First-principles data

DD-r2SCAN gives a pair made of a N vacancy and substitutional Mn on the Ga site in wurtzite GaN (spin state with total moment 5 μB for defect charge 0 and 4 μB for defect charge -1) (remark: such barriers missed their lab check, and real ones can be far lower) a height of the crossing point above the initial-state minimum in the configuration coordinate diagram, electron capture at q = 0 of 0.04 eV, a Marcus barrier height for electron trapping at the defect with charge 0 of 0.04 eV and an E$_b$ (Marcus), hole capture, q = -1 of 2.25 eV.
r²SCAN gives Si on Y's site in cubic Y2O3 (space group Ia-3) (on the Y site with 6 O neighbours at a mean 2.28 Å, net spin 0 μB at charge +1 and 1 μB at charge 0) (remark: one charge is never the lowest (negative U); the host also self-traps holes; such barriers missed their lab check, and real ones can be far lower) an E$_b$,p (classical, CC diagram, q = 0 before capture) of 2.26 eV.
DD-r2SCAN gives a Mg vacancy in MgO (space group Fm$\bar{3}$m, no. 225) (spin state with total moment 2 μB for defect charge 0 and 1 μB for defect charge -1) (remark: from an extrapolated curve; such barriers missed their lab check, and real ones can be far lower) an E$_b$,p (classical, CC diagram, q = -1 before capture) of 0.05 eV.
r²SCAN predicts that Rh in an interstitial position in cubic GaAs (spin state with total moment 1 μB for defect charge 0 and 0 μB for defect charge -1) (remark: one vibration describes it poorly; such barriers missed their lab check, and real ones can be far lower) has a height of the crossing point above the initial-state minimum in the configuration coordinate diagram, electron capture at q = 0 of 0.03 eV and a Marcus barrier height for electron trapping at the defect with charge 0 of 0.01 eV.
HISS predicts that substitutional Sb on the Zr site in monoclinic ZrO$_2$ (space group P2$_1$/c, no. 14) (spin state with total moment 0 μB for defect charge +1 and 1 μB for defect charge 0) (remark: one charge is never the lowest (negative U); the carrier changes its orbital on the way; the host also self-traps holes; such barriers missed their lab check, and real ones can be far lower) has an E$_b$,p (classical, CC diagram, q = 0 before capture) of 1.66 eV and an E$_b$ (Marcus), hole capture, q = 0 of 1.03 eV.
DD-r2SCAN gives interstitial H in ZrSiO4 (space group I41/amd) (net spin 0 μB at charge +1 and 1 μB at charge 0) (remark: one charge is never the lowest (negative U); from an extrapolated curve; such barriers missed their lab check, and real ones can be far lower) a height of the crossing point above the initial-state minimum in the configuration coordinate diagram, electron capture at q = +1 of 0.04 eV.
HISS gives a pair made of an O vacancy and substitutional Ca on the Ga site in β-Ga$_2$O$_3$ (space group C2/m, no. 12) (Ga site: 4-fold O coordination, mean distance 1.84 Å, O site: 3-fold Ga coordination, mean distance 1.91 Å, net moment 1 μB (q = +2) and 0 μB (q = +1), metastable geometry for q = +1) (remark: such barriers missed their lab check, and real ones can be far lower) a height of the crossing point above the initial-state minimum in the configuration coordinate diagram, electron capture at q = +2 of 1.18 eV and a Marcus barrier height for electron trapping at the defect with charge +2 of 1.30 eV.
r²SCAN predicts that substitutional Ti on the La site in hexagonal La$_2$O$_3$ (space group P$\bar{3}$m1, no. 164) (spin state with total moment 1 μB for defect charge +2 and 0 μB for defect charge +1) (remark: one charge would lose its carrier to a band; the host also self-traps holes; from an extrapolated curve; such barriers missed their lab check, and real ones can be far lower) has an E$_b$,p (classical, CC diagram, q = +1 before capture) of 0.22 eV and an E$_b$ (Marcus), hole capture, q = +1 of 0.23 eV.
DD-r2SCAN predicts that a pair made of substitutional C on the O site and substitutional As on the Si site in alpha-quartz SiO$_2$ (space group P3$_2$21, no. 154) (net magnetization 0 μB (q = -1), 1 μB (q = -2), metastable geometry for q = -1) (remark: it has rearranged away from the named sites; one charge is never the lowest (negative U); the pair isn't bound at some charges; such barriers missed their lab check, and real ones can be far lower) has a height of the crossing point above the initial-state minimum in the configuration coordinate diagram, electron capture at q = -1 of 0.24 eV.
HISS predicts that a pair made of substitutional vanadium on the Si site and substitutional Cl on the C site in 4H-SiC (on the quasi-cubic site of C and the quasi-cubic site of Si, net spin 2 μB at charge +2 and 3 μB at charge +1) (remark: the spin is unsure; from an extrapolated curve; such barriers missed their lab check, and real ones can be far lower) has an E$_b$,p (classical, CC diagram, q = +1 before capture) of 1.66 eV.
HISS predicts that substitutional Tc on the Cd site in cubic CdTe (spin state with total moment 4 μB for defect charge +1 and 5 μB for defect charge 0) (remark: the spin is unsure; such barriers missed their lab check, and real ones can be far lower) has a height of the crossing point above the initial-state minimum in the configuration coordinate diagram, electron capture at q = +1 of 1.23 eV.
r²SCAN gives N on O's site next to interstitial H in bixbyite In2O3 (space group Ia-3) (net spin 1 μB at charge +1 and 0 μB at charge 0, in a metastable form at charge 0) (remark: one charge is never the lowest (negative U); such barriers missed their lab check, and real ones can be far lower) a height of the crossing point above the initial-state minimum in the configuration coordinate diagram, electron capture at q = +1 of 0.01 eV and a Marcus barrier height for electron trapping at the defect with charge +1 of 0.00 eV.
HSE06 predicts that substitutional Cr on the B site in c-BN (spin state with total moment 3 μB for defect charge 0 and 4 μB for defect charge -1) (remark: such barriers missed their lab check, and real ones can be far lower) has a height of the crossing point above the initial-state minimum in the configuration coordinate diagram, electron capture at q = 0 of 0.48 eV and a Marcus barrier height for electron trapping at the defect with charge 0 of 0.41 eV.
r²SCAN gives substitutional Ta on the Al site in α-Al$_2$O$_3$ (spin state with total moment 2 μB for defect charge 0 and 3 μB for defect charge -1) (remark: such barriers missed their lab check, and real ones can be far lower) a height of the crossing point above the initial-state minimum in the configuration coordinate diagram, electron capture at q = 0 of 0.00 eV and a Marcus barrier height for electron trapping at the defect with charge 0 of 0.00 eV.
HISS predicts that substitutional S on the O site in ordered Hf$_{0.5}$Zr$_{0.5}$O$_2$ (space group Pc, no. 7) (at an O site coordinated by 2 Hf and 1 Zr (mean distance 2.11 Å), magnetic moment 1 μB in charge state +1 and 0 μB in charge state 0) (remark: one charge is never the lowest (negative U); the host also self-traps holes; such barriers missed their lab check, and real ones can be far lower) has an E$_b$,p (classical, CC diagram, q = 0 before capture) of 0.33 eV and an E$_b$ (Marcus), hole capture, q = 0 of 0.24 eV.
HISS predicts that S on O's site next to a vacancy of O in wurtzite ZnO (space group P63mc) (net spin 0 μB at charge +2 and 1 μB at charge +1, in a metastable form at charge +1) (remark: one charge is never the lowest (negative U); from an extrapolated curve; such barriers missed their lab check, and real ones can be far lower) has a height of the crossing point above the initial-state minimum in the configuration coordinate diagram, electron capture at q = +2 of 0.03 eV, a Marcus barrier height for electron trapping at the defect with charge +2 of 0.04 eV and an E$_b$ (Marcus), hole capture, q = +1 of 0.31 eV.